hydroxylated low-cristobalite SiO2(101) with 4.9 non-geminal silanols per nm², etch step (*CH2)2(*O)SiF + HF(g) + HF(g) → (*CH2)(*O)SiF2 + *CH3 + HF(g) (HF breaking the Si-C back bond, with a second HF as the proton's relay; CH2 in place of two of the site's O neighbours), surface area of 1.63 nm² per cell / ωB97M-V//r²SCAN+rVV10 with a CCSD(T) cluster correction (remark: r2SCAN+rVV10 missed its lab check on barriers) / E(TS) − E(adsorbed state): 2.87 eV / transition-state energy relative to the separated reactants: 1.82 eV / energy barrier of the back reaction from the adsorbed products: 3.18 eV